r2SCAN+rVV10 gives the reaction Mo(CO)6 → Mo(CO)5* + CO* at a full inhibitor layer of 1,3-dimethylimidazol-2-ylidene (bound by IMe → C5H7N2* + ½ H2; 3.4 per nm²), less one molecule per cell, on bare TiN(100) surface (1.78 nm² cell) (remark: not checked against measurements) a reaction energy from the separated reactants to the adsorbed products of -1.01 eV.
optB88-vdW//r2SCAN+rVV10 gives the reaction Hf(OtBu)4 → C16H35HfO4* + H* (by C-H scission, on the surface's metal atoms; Hf(OtBu)4 = tetrakis(tert-butoxo)hafnium) on (0001) face of ruthenium with atomic oxygen adsorbed in one of every four hcp hollows (2×2 periodicity) (1.76 nm² cell) (remark: not checked against measurements; other bonds change too) an adsorbed-product state energy with respect to the isolated reactants (with annealing of the surface) of -1.74 eV.
r2SCAN+rVV10 predicts that the reaction SiMe3(NHSiMe3) → SiMe3* + NHSiMe3* (with one of the surface's OH pulled off it and onto the Si, so that the unit has no bond to the surface; SiMe3(NHSiMe3) = hexamethyldisilazane) on amorphous HfO2 with 6.7 OH per nm² (1.19 nm² cell) (remark: not checked against measurements; a product has no bond to the surface, and might desorb; one patch of a glass that a learned potential made) has a reaction energy from the separated reactants to the adsorbed products of -0.89 eV.